* hydroxylated monoclinic HfO2(001), with 7.6 bridging OH per nm², after adding 7.6 HF per nm², one impact of a neutral 50 eV Ar atom, incident along the normal, aimed at a point 0.1 Å from the highest Hf atom, on a line that passes 0.70 Å from F at the top and 1.99 Å from H at the top, slab at 0 K: r2SCAN+rVV10 on r2SCAN geometries (remark: not checked against measurements; a longer run might end differently; an atom too slow to escape was removed all the same; one trajectory, not a mean) E_final − E_initial (relaxed slab + outgoing species at rest vs. untouched slab + free projectile) 5.27 eV
* reconstructed F-terminated a-SiO2 surface, one impact of a neutral 25 eV Ar atom, normal incidence, aimed 0.1 Å from the highest Si atom, on a line passing 0.89 Å from an F 0.8 Å above the top and 0.10 Å from an Si 0.4 Å below the top, slab at 0 K: r2SCAN+rVV10 on r2SCAN geometries (remark: not checked against measurements; one trajectory, not a mean; a learned potential made the glass) E_final − E_initial (relaxed slab + outgoing species at rest vs. untouched slab + free projectile) 3.35 eV
* 4H-SiC(0001), with one H on each top Si atom, one impact of a neutral 25 eV Ar atom, incident along the normal, aimed at a point 0.1 Å from the highest Si atom, on a line that passes 0.10 Å from H 1.5 Å above the top and 0.10 Å from Si at the top, slab at 0 K: r2SCAN+rVV10 on r2SCAN geometries (remark: not checked against measurements; one trajectory, not a mean) E_final − E_initial (relaxed slab + outgoing species at rest vs. untouched slab + free projectile) 3.94 eV